DFT results

With r²SCAN, we obtain for BaFe2B2O6 (No. 140) a largest spin moment on one atom of 3.660 μB. Calculations on CdPb3Cu2O6 (No. 99) with HSE06 yield a theoretical band gap of 0.00 eV. With PBEsol, we obtain for K3RbNa4S4 (No. 215) an energy of formation of -1.01 eV/atom. With PBE, we obtain for Ni3SO6 (No. 146) (-0.75% equibiaxial strain in (0001)) (remark: not the ground state) a lattice constant a of 4.914 Å, a lattice constant c of 13.51 Å, a density of 5.365 g/cm³, a mean distance to the nearest neighbour of 1.802 Å, a shortest distance from S to its first shell of neighbours of 1.638 Å and a longest distance from S to its first shell of neighbours of 1.837 Å. With PET-OMAD-S (machine-learned potential), we obtain for LaZnPO (P4/nmm) (+1% biaxial strain in the (100) plane) a lowest optical phonon at the zone centre (negative if imaginary) of 36.09 cm⁻¹. With r²SCAN, we obtain for LiIn2 (P-3m1) an energy of formation of -0.19 eV/atom. With rigid-ion Morse (force field), we obtain for MgZn3O4 (No. 121) (+3% equibiaxial strain in (001)) an energy relative to the unstrained cell of 3.922 meV/atom and a mean in-plane stress, positive in tension of 1.608 GPa. With revPBE, we obtain for MgZnO2 (P3m1) (remark: doubtful: it includes the strain energy of another functional's geometry) an energy of formation of -1.91 eV/atom.